{"compound": "VMnFeCo", "space_group": "F-43m", "system": "(110) surface, 8.0 Å film", "method": "SevenNet-l3i5 (machine-learned potential)", "surface energy σ [J m-2]": 2.39}
{"compound": "monoclinic Pd2S4U", "space_group": "C2/c", "system": "Se substitutional on S (Se_S), 1 in 16", "method": "GGA-PBEsol", "length of lattice vector a [Å]": 9.455, "b-axis lattice constant [Å]": 11.83, "c [Å]": 6.719, "average of the 2 shortest interatomic distances from the doping site [Å]": 2.436, "relative change in volume per atom [%]": 0.116}
{"compound": "(100)-oriented monoclinic Mo3Ti2 surface", "space_group": "C2/m", "system": "6.3 Å film", "method": "r2SCAN meta-GGA", "density of states within about 0.2 eV of the Fermi energy [states/eV per atom]": 1.203}
{"compound": "BaIn3Bi", "system": "(100) film, about 7 Å thick, with Ga for the outermost In", "method": "HSE06 hybrid DFT", "work function φ [eV]": 3.19}
{"compound": "cubic Co2GaGe", "space_group": "Fm-3m", "system": "neutral vacancy on the Ge sublattice (V_Ge), 32-atom cell, from the pure elements", "method": "DFT-LDA", "remark": "doubtful", "formation energy E_f [eV]": 0.96}
{"compound": "(101)-oriented tetragonal GeMn2Se4 surface", "space_group": "I-42m", "system": "10.1 Å film", "method": "SevenNet-0 (machine-learned potential)", "remark": "not the ground state", "surface energy σ [J m-2]": 0.32}
{"compound": "Nb2S5", "space_group": "C2/c", "method": "HSE06 hybrid DFT", "calculated bandgap energy [eV]": 0.90}
{"compound": "tetragonal NbPt5V4", "space_group": "P4/mmm", "system": "Au substitutional on Pt (Au_Pt) (site 3 of 3), 20% Au", "method": "WC", "density of states within about 0.4 eV of the Fermi energy [states/eV per atom]": 0.913}